Simulation summary

MnRh2P (space group Fm-3m) | r2SCAN (remark: the magnetic order is undecided) | maximum magnetic moment on an individual atom 3.90 μ_B | saturation magnetisation μ_0M_s 1.29 T | magnitude of the spin polarization at the Fermi level 46 % | magnetic energy difference ΔE = E_other − EFM (lowest-energy other order) 0.0 meV per magnetic atom
AgAuCs₂S₂ (space group Pmma, orthorhombic) | HSE06 | computed band gap 2.81 eV
ilmenite nickel titanium trioxide (space group R-3, rhombohedral) | r2SCAN | computed minimum vertical gap between the valence and conduction bands 2.43 eV
GeI4 (space group I-43m) | r2SCAN+rVV10 | mass density 3.91 g/cc | E_compound − E_competing phases 46 meV per atom | cohesive energy 2.23 eV atom⁻¹; vs expt.: GeI4 (Pa-3): cohesive energy 1.92 eV per atom (heats of formation); GeI4 (cubic, Pa-3): density 4.322 g/cm³ (299 K, specific gravity 26/26 °C)
PtSSi (space group P2₁3, cubic) | HSE06 | computed band gap 1.95 eV
CGeTa₂W (space group Cmcm, orthorhombic) | r2SCAN | mass density 14.63 g/cc | E_compound − E_competing phases 101 meV per atom | cohesive energy 7.40 eV atom⁻¹ | density of states at the Fermi level 0.51 per eV per atom
lithium zinc vanadate (space group Pc, monoclinic) | HSE06 | computed minimum vertical gap between the valence and conduction bands 4.95 eV
CsTl4I5 (space group I4/m) | r2SCAN+rVV10 | formation energy -0.90 eV atom⁻¹
CaNiSi (space group Pnma) | r2SCAN | mass density 4.15 g/cc | cohesive energy 4.31 eV atom⁻¹ | density of states at the Fermi level 0.58 per eV per atom
Rh2Ga (space group Cmmm) | PBE | magnetization M 0.00 Bohr magnetons per atom
Th3CoNi2Al3 (space group P-62m) | r2SCAN | magnetization M 0.00 Bohr magnetons per atom
Co2Ni3Zn5 (space group P4/mmm) | r2SCAN (remark: the magnetic order is undecided) | maximum magnetic moment on an individual atom 1.63 μ_B | saturation magnetisation μ_0M_s 0.00 T | magnitude of the spin polarization at the Fermi level 0.0 % | magnetic energy difference ΔE = E_other − EFM (lowest-energy other order) -3 meV per magnetic atom